First-principles data

We ran PBEsol+D3(BJ) on MgCd4Zn3S8 [P3m1] (remark: doubtful: it includes the strain energy of another functional's geometry) and found that its formation energy from the elements is -0.81 eV per atom.
We ran PET-OMat-S (machine-learned potential) on B20 PtAl and found that its formation energy from the elements is -1.05 eV per atom. Experimentally, it has a formation enthalpy of -47.95 kcal/mol (298 K).